Q: What does rev-vdW-DF2//r2SCAN+rVV10 give for the reaction Mg(acac)2* → Mg vacancy + Mg(acac)2(g) at a top Mg atom (originally bonded to 5 F) on MgF2(110) (1.58 nm² cell) (remark: not checked against measurements; a state may be metastable)?
A: The desorption energy of the etch product is 4.00 eV.

Task: estimate the DFT (LDA) result for wurtzite AlN with La on 33.3% of the cation sites ((0001) film at 0% biaxial strain, one quasi-random Al32La16N48 cell, single domain) (remark: not checked against measurements).
Answer: piezoelectric constant e33 1.36 C/m², piezoelectric constant e31 -0.89 C/m², piezoelectric constant e15 -0.91 C/m² and piezoelectric constant e31,f of a clamped film -1.50 C/m²

Task: estimate the r2SCAN+rVV10 result for the reaction Si-N + H2S → Si-SH + H-N of one molecule with one Si-N bond in amorphous Si44N62H26 (a model of SiN:H at 20 at.% H concentration) (at one 1.77 Å bond picked as typical, with the attacked Si bonded to 1 H and 3 N, and the leaving N to 3 Si at angles of 106° and 126° to the bond, in the product) (remark: the glass is a bond-switching model; other bonds change too).
Answer: distance from the attacked Si to the leaving N 3.01 Å, distance from the attacked Si to the molecule's S 2.40 Å, distance from the molecule's S to the transferred H 3.46 Å and distance from the leaving N to the transferred H 1.03 Å

Q: What does hybrid DFT (HSE06) give for a three-Ga-backed N dangling-bond trap near Si3N4 on polar-face GaN (in the GaN, 1.0 Å away from interface 2 with Si3N4, nitrogen face (000-1)) (remark: one site in one model; a metastable level; the defect moves or rebonds away from this site; a nearby site is lower; a lower state of another sort isn't counted; this method failed its lab check on Si and SiC; includes rebonding)?
A: The mass-weighted displacement ΔQ between the charge states (+1/0) is 6.6 amu^½ Å.

Q: What does rev-vdW-DF2 give for the surface dissociation step CH3CH(CH2)CH3* + * → CH3CH(CH)CH3* + H* on Al/Ni-terminated NiAl(110)?
A: The C-H distance in the transition state (breaking bond) is 1.82 Å, the magnitude of the transition state's imaginary frequency (rigid slab) is 677 cm-1, the net Bader charge on the adsorbate in the transition state is -0.90 e and the zero-point correction to the forward barrier is -0.14 eV.

Task: estimate the rev-vdW-DF2 result for Pt on Mo's site beside an adatom of H in free-standing monolayer 2H-MoS2.
Answer: most stable charge with Fermi level in mid gap 0.00 e

Task: estimate the r2SCAN+rVV10//rev-vdW-DF2 result for the reaction CH3NC* → CH2NC* + H* on Sc/Si-terminated ScSi(010) (axes c < a < b) (remark: the same calculation in rev-vdW-DF2 missed its lab check).
Answer: activation barrier from the adsorbed reactant 1.10 eV

Task: estimate the ωB97M-V//ωB97X-D3(BJ) result for gaseous Mo(NCMe) (name: (acetonitrile)molybdenum).
Answer: Mo 4d share of the orbital emptied by vertical ionization 56 %, Mo 5s share of the orbital emptied by vertical ionization 32 %, N 2p share of the orbital emptied by vertical ionization 6 % and root-mean-square radius of the orbital emptied by vertical ionization 1.6 Å

Q: What does binary-encounter-Bethe (BEB) theory on Hartree-Fock orbitals with an ωB97M-V threshold give for gaseous MgBr(OH) (name: bromo(hydroxo)magnesium) (remark: not checked against measurements)?
A: The electron-impact ionization rate coefficient (Maxwellian electrons, kT = 2 eV) is 2.7e-16 m³/s, the electron-impact ionization rate coefficient (Maxwellian electrons, kT = 3 eV) is 2.3e-15 m³/s, the electron-impact ionization rate coefficient (Maxwellian electrons, kT = 5 eV) is 1.4e-14 m³/s and the electron-impact ionization rate coefficient (Maxwellian electrons, kT = 10 eV) is 6.8e-14 m³/s.

Q: What does a collision-limit estimate on PBE0-D3(BJ) give for the gas-phase reaction AuMe(PF3) → AuMe + PF3 (remark: not checked against measurements)?
A: The log10 of an upper bound on the high-pressure rate constant in s⁻¹ (200 °C) is 1.6, the log10 of an upper bound on the high-pressure rate constant in s⁻¹ (300 °C) is 4.4 and the log10 of an upper bound on the high-pressure rate constant in s⁻¹ (400 °C) is 6.4.

Q: What does optB88-vdW//PBE0-D3(BJ) give for the gas-phase reaction CH3I → CH3 + I?
A: The reaction enthalpy at 298 K is 231.9 kJ/mol.

Task: estimate the B2GP-PLYP-D3(BJ)//ωB97X-D3(BJ) result for the gas-phase reaction e + NbO2Br → NbOBr + O⁺ + 2e (remark: not checked against measurements).
Answer: thermochemical threshold energy at 0 K 20.56 eV

Task: estimate the PBE0-D3(BJ)//ωB97X-D3(BJ) result for the gas-phase ion-pair formation e⁻ + Zr(MeCp)2(OMe) → Zr(MeCp)2⁺ + OCH3⁻ + e⁻ (remark: not checked against measurements).
Answer: thermochemical threshold energy at 0 K 8.25 eV

Q: What does rev-vdW-DF2//r2SCAN+rVV10 give for H2 adsorbed on wurtzite CoO(0001) with 5.7 bridging OH per nm² (a model of cobalt's native oxide), carrying the product of MoCl5 → MoCl4* + Cl* (1.40 nm² supercell) (remark: not checked against measurements; the precursor's own reaction is doubtful; this method nearly closes the oxide's gap)?
A: The molecular adsorption energy (negative if bound) is 0.03 eV.

Q: What does DFT (LDA) give for a bilayer of H-WSTe (Te-W-S from the bottom) on MoSe2 in AbA BcB stacking (bottom-up stacking notation, uppercase anions, strained into a commensurate 1×1 cell) (remark: not checked against measurements)?
A: The valence band maximum relative to the vacuum above is -6.045 eV and the conduction band minimum relative to the vacuum above is -5.289 eV.

Q: What does B2GP-PLYP-D3(BJ)//ωB97X-D3(BJ) give for gaseous NiO2 (name: nickel dioxide) (remark: the triplet is spin-contaminated, so the true gap may differ much; a ground state's spin is unsure)?
A: The electronic energy of the triplet relative to the quintet is 0.12 eV.

Task: estimate the HISS result for B substituting for Si paired with a Si vacancy defect in 4H-SiC (both defect sites at hexagonal (h) Si positions, net magnetization 3 μB in charge state -2 and 2 μB in charge state -3, with charge state -3 in a metastable structure) (remark: the spin is unsure; the pair isn't bound at some charges; such values missed their lab check).
Answer: vertical emission energy if radiative (electron capture at charge -2) 0.20 eV, vertical photoionization energy (electron release from charge -3) 1.01 eV, vertical emission energy if radiative (hole capture at charge -3) 2.67 eV and vertical photoionization energy (hole release from charge -2) 3.49 eV

Task: estimate the r2SCAN with semicore states result for a Ga atom (bonded to 4 O at 1.82 to 1.86 Å) (the lower in coupling of 2 such) in amorphous Ga-Zn oxide (Ga:Zn = 2:1) (defect-free, quenched sample 1) (remark: such values missed their lab check; a learned potential made the glass).
Answer: quadrupole coupling C_Q of ⁷¹Ga -6.6 MHz

Q: What does rev-vdW-DF2 on r2SCAN+rVV10 geometries give for the reaction B-O + H2 → B-H + H-O of one molecule with one B-O bond in BPSG oxide with atomic ratios B/Si = 3/14 and P/Si = 2/14 (simulation cell Si28B6P4O75) (at one 1.37 Å bond of the attacked BO3 unit, selected for low transition-state energy, the leaving O bridging 1 B and 1 Si at an angle of 129°) (remark: the same calculation in r2SCAN+rVV10 missed its lab check on reaction energies; the glass is a bond-switching model)?
A: The reaction energy (from the free gas and the empty glass, negative if favourable) is 0.55 eV.

Q: What does r2SCAN+rVV10 give for a substrate-free Hf0.5Zr0.5O2 film with a thickness of 6 cation layers, cut parallel to the (001) plane of the polar Pca21 crystal (3 H2O adsorbed per side and 1 H⁺ moved to the negative side from the positive side for every 26 Å², alternately stacked Hf and Zr planes, polar direction parallel to c) (remark: not checked against measurements; some molecules are loosely bound and turn easily; sensitive to the arrangement of H; the k-mesh can miss a band edge)?
A: The ionisation energy (polarization's positive face) is 6.36 eV, the ionisation energy (polarization's negative face) is 5.42 eV, the electron affinity (polarization's positive face) is 1.77 eV, the electron affinity (polarization's negative face) is 0.82 eV and the theoretical band gap (counting any surface states) is 4.60 eV.

Q: What does LAK ΔSCF on r2SCAN geometries give for an O atom (of a hydroxyl; neighbours Ga at 1.85 Å (which has 4 O), Ga at 1.94 Å (5 O); H at 0.969 Å; 0.97 Å from the defect) at interstitial H (charge -1; as a hydroxyl; nearest metals Ga at 2.4 Å, Ga at 2.4 Å, Ga at 2.8 Å, Ga at 3.0 Å and Ga at 3.3 Å) in a-Ga2O3 (remark: a learned potential made the glass; metals trap two of the electrons, and in HSE06 such forms are almost never as stable as charge +1; includes a lasting rearrangement of the glass; without the cell's charged background, about 0.2 eV higher per unit of positive charge)?
A: The core-level O 1s binding-energy shift (relative to its element's mean in the defect-free film) is 1.47 eV.

Q: What does a collision-limit estimate on r2SCAN-D4//PBE0-D3(BJ) give for the gas-phase reaction WO2(OiPr)2 → WO2(OiPr) + OiPr (remark: not checked against measurements)?
A: The log10 of an upper bound on the high-pressure rate constant in s⁻¹ (200 °C) is -28.8, the log10 of an upper bound on the high-pressure rate constant in s⁻¹ (300 °C) is -20.2 and the log10 of an upper bound on the high-pressure rate constant in s⁻¹ (400 °C) is -14.1.

Q: What does scalar-relativistic LDA give for the Ne + Sc system (two neutral atoms in free space) (lowest state identified, atoms colliding head-on, vs. initial relative kinetic energy) (remark: not checked against measurements)?
A: The distance of closest approach (at 1000 eV) is 0.3931 Å and the distance of closest approach (at 3000 eV) is 0.2405 Å.

Task: estimate the r2SCAN+rVV10 result for tetragonal ZrO2:Ge (P42/nmc, Ge at 3.12% of cations) (no applied stress, one SQS realization with cell contents Zr31GeO64).
Answer: effective coordination number of Ge 4.0, mean bond length of Ge 1.794 Å, effective coordination number of Zr 6.7, mean bond length of Zr 2.153 Å, effective coordination number of O 3.2 and mean bond length of O 2.131 Å